Calculated properties

ordered As2Se1.5S1.5 (Cm, #8) by G0W0 from r2SCAN (with r2SCAN's spin-orbit coupling added) -> calculated Eg^dir (G0W0+SOC) 1.46 eV, calculated offset of the smallest direct gap above the band gap in G0W0 with SOC 0.20 eV
Ca2Bi2O7 (Imma) by G0W0 from r2SCAN (with r2SCAN's spin-orbit coupling added) -> calculated Eg^dir (G0W0+SOC) 2.18 eV, calculated offset of the smallest direct gap above the band gap in G0W0 with SOC 0.00 eV
HgMo2Te4 (P-3m1, #164) by G0W0 from r2SCAN (with r2SCAN's spin-orbit coupling added) -> calculated Eg^dir (G0W0+SOC) 1.25 eV, calculated offset of the smallest direct gap above the band gap in G0W0 with SOC 0.05 eV
Ba2LuGa3O8 (P4/mmm, #123) by G0W0 from r2SCAN (with r2SCAN's spin-orbit coupling added) -> calculated Eg^dir (G0W0+SOC) 3.07 eV, calculated offset of the smallest direct gap above the band gap in G0W0 with SOC 0.66 eV
Sr2Ca5Zn2As2Se6 (P-3m1, #164) by G0W0 from r2SCAN (with r2SCAN's spin-orbit coupling added) -> calculated Eg^dir (G0W0+SOC) 1.70 eV
InAlSbAs (R3m, #160) by G0W0 from r2SCAN (with r2SCAN's spin-orbit coupling added) -> calculated Eg^dir (G0W0+SOC) 0.69 eV, calculated offset of the smallest direct gap above the band gap in G0W0 with SOC 0.00 eV
Ca2HfZrO6 (R3) by G0W0 from r2SCAN (with r2SCAN's spin-orbit coupling added) -> calculated Eg^dir (G0W0+SOC) 6.90 eV, calculated offset of the smallest direct gap above the band gap in G0W0 with SOC 0.07 eV
Cd2SiS4 (Pnma, #62) by G0W0 from r2SCAN (with r2SCAN's spin-orbit coupling added) -> calculated Eg^dir (G0W0+SOC) 3.10 eV, calculated offset of the smallest direct gap above the band gap in G0W0 with SOC 0.00 eV
InAl2As3 (Cc, #9) by G0W0 from r2SCAN (with r2SCAN's spin-orbit coupling added) -> calculated Eg^dir (G0W0+SOC) 2.15 eV, calculated offset of the smallest direct gap above the band gap in G0W0 with SOC 0.00 eV
PbO (P4/nmm, #129) by G0W0 from r2SCAN (with r2SCAN's spin-orbit coupling added) -> calculated Eg^dir (G0W0+SOC) 3.20 eV, calculated offset of the smallest direct gap above the band gap in G0W0 with SOC 0.65 eV
LiAlTe2 (R3) by G0W0 from r2SCAN (with r2SCAN's spin-orbit coupling added) -> calculated Eg^dir (G0W0+SOC) 3.82 eV, calculated offset of the smallest direct gap above the band gap in G0W0 with SOC 0.16 eV
KIn3As2Se2 (I-4m2, #119) by G0W0 from r2SCAN (with r2SCAN's spin-orbit coupling added) -> calculated Eg^dir (G0W0+SOC) 1.20 eV, calculated offset of the smallest direct gap above the band gap in G0W0 with SOC 0.03 eV
LiBiSe2 (R-3m) by G0W0 from r2SCAN (with r2SCAN's spin-orbit coupling added) -> calculated Eg^dir (G0W0+SOC) 0.99 eV, calculated offset of the smallest direct gap above the band gap in G0W0 with SOC 0.00 eV
Ba2AgO3 (Cmcm, #63) by G0W0 from r2SCAN (with r2SCAN's spin-orbit coupling added) -> calculated Eg^dir (G0W0+SOC) 2.60 eV, calculated offset of the smallest direct gap above the band gap in G0W0 with SOC 0.13 eV
Li3VO4 (P-43m, #215) by G0W0 from r2SCAN -> calculated Eg^dir (G0W0+SOC) 6.75 eV, calculated offset of the smallest direct gap above the band gap in G0W0 with SOC 0.00 eV
KZnAs (P63/mmc) by G0W0 from r2SCAN (with r2SCAN's spin-orbit coupling added) -> calculated Eg^dir (G0W0+SOC) 1.39 eV, calculated offset of the smallest direct gap above the band gap in G0W0 with SOC 0.00 eV
Zn3Sb2As2O6F6 (Fmm2, #42) by G0W0 from r2SCAN (with r2SCAN's spin-orbit coupling added) -> calculated Eg^dir (G0W0+SOC) 6.08 eV, calculated offset of the smallest direct gap above the band gap in G0W0 with SOC 0.00 eV
Ca6Bi2S9 (C2/c, #15) by G0W0 from r2SCAN (with r2SCAN's spin-orbit coupling added) -> calculated Eg^dir (G0W0+SOC) 1.69 eV, calculated offset of the smallest direct gap above the band gap in G0W0 with SOC 0.01 eV
BeGaAsTe (P2221, #17) by G0W0 from r2SCAN (with r2SCAN's spin-orbit coupling added) -> calculated Eg^dir (G0W0+SOC) 2.33 eV, calculated offset of the smallest direct gap above the band gap in G0W0 with SOC 0.00 eV
Mg9Zn3As4Te6 (P3m1) by G0W0 from r2SCAN (with r2SCAN's spin-orbit coupling added) -> calculated Eg^dir (G0W0+SOC) 1.66 eV, calculated offset of the smallest direct gap above the band gap in G0W0 with SOC 0.18 eV
Ba3AgCdS3F3 (P-4m2, #115) by G0W0 from r2SCAN (with r2SCAN's spin-orbit coupling added) -> calculated Eg^dir (G0W0+SOC) 3.02 eV, calculated offset of the smallest direct gap above the band gap in G0W0 with SOC 0.00 eV
MgBeS2 (Pna21, #33) by G0W0 from r2SCAN -> calculated Eg^dir (G0W0+SOC) 6.08 eV, calculated offset of the smallest direct gap above the band gap in G0W0 with SOC 0.03 eV
Ag2CdSiTe2Se2 (C2, #5) by G0W0 from r2SCAN (with r2SCAN's spin-orbit coupling added) -> calculated Eg^dir (G0W0+SOC) 1.31 eV, calculated offset of the smallest direct gap above the band gap in G0W0 with SOC 0.00 eV
CsNaBa2Hg2Te2Se2F2 (C2/m) by G0W0 from r2SCAN (with r2SCAN's spin-orbit coupling added) -> calculated Eg^dir (G0W0+SOC) 2.66 eV, calculated offset of the smallest direct gap above the band gap in G0W0 with SOC 0.09 eV
Cd4TeSeS2 (I-42m, #121) by G0W0 from r2SCAN (with r2SCAN's spin-orbit coupling added) -> calculated Eg^dir (G0W0+SOC) 1.68 eV, calculated offset of the smallest direct gap above the band gap in G0W0 with SOC 0.00 eV
MgCdAs4 (Pc) by G0W0 from r2SCAN (with r2SCAN's spin-orbit coupling added) -> calculated Eg^dir (G0W0+SOC) 2.06 eV, calculated offset of the smallest direct gap above the band gap in G0W0 with SOC 0.16 eV
Sr6Bi3O (Fmm2, #42) by G0W0 from r2SCAN (with r2SCAN's spin-orbit coupling added) -> calculated Eg^dir (G0W0+SOC) 1.05 eV, calculated offset of the smallest direct gap above the band gap in G0W0 with SOC 0.23 eV
MgZn3Se4 (P-43m) by G0W0 from r2SCAN (with r2SCAN's spin-orbit coupling added) -> calculated Eg^dir (G0W0+SOC) 2.94 eV, calculated offset of the smallest direct gap above the band gap in G0W0 with SOC 0.00 eV
Na2ScInS4 (R-3m, #166) by G0W0 from r2SCAN (with r2SCAN's spin-orbit coupling added) -> calculated Eg^dir (G0W0+SOC) 3.87 eV, calculated offset of the smallest direct gap above the band gap in G0W0 with SOC 0.35 eV
In2Te2S (Imm2, #44) by G0W0 from r2SCAN (with r2SCAN's spin-orbit coupling added) -> calculated Eg^dir (G0W0+SOC) 1.88 eV, calculated offset of the smallest direct gap above the band gap in G0W0 with SOC 0.00 eV
HgRh2S4 (P2/m) by G0W0 from r2SCAN (with r2SCAN's spin-orbit coupling added) -> calculated Eg^dir (G0W0+SOC) 0.83 eV, calculated offset of the smallest direct gap above the band gap in G0W0 with SOC 0.10 eV
YSiTe3 (P-1, #2) by G0W0 from r2SCAN (with r2SCAN's spin-orbit coupling added) -> calculated Eg^dir (G0W0+SOC) 2.72 eV, calculated offset of the smallest direct gap above the band gap in G0W0 with SOC 0.32 eV